First-principles data

PET-OMAD-S (machine-learned potential) run on TiV2Mo (Fm-3m) finished: formation energy = -0.04 eV/atom
LDA run on BeCdSnSiP4 (I-4) (remark: doubtful: it includes the strain energy of another functional's geometry) finished: formation energy = -0.17 eV/atom
optPBE-vdW run on SnGe (Cm) (remark: doubtful: it includes the strain energy of another functional's geometry) finished: formation energy = 0.20 eV/atom
PET-OMat-S (machine-learned potential) run on TiTaNbC3 (P-3m1) finished: formation energy = -0.71 eV/atom
MS1 run on SrCu (R-3m) (remark: doubtful: it includes the strain energy of another functional's geometry) finished: formation energy = -0.08 eV/atom
r²SCAN run on Cu2Au7 (P-31m) finished: formation energy = 0.00 eV/atom
r²SCAN+D3(BJ)-ATM run on CaHfSiO5 (C2/c) (remark: doubtful: it includes the strain energy of another functional's geometry) finished: formation energy = -3.50 eV/atom
HSE06 run on BaAu2 (P6/mmm) finished: formation energy = -0.72 eV/atom